formula & symmetry & case & method & energy of formation [eV per atom] \\
\hline
Sb$_{1.267}$As$_{0.733}$Te$_3$ & R-3m, rhombohedral & randomly mixed alloy & r²SCAN+rVV10 & -0.1 \\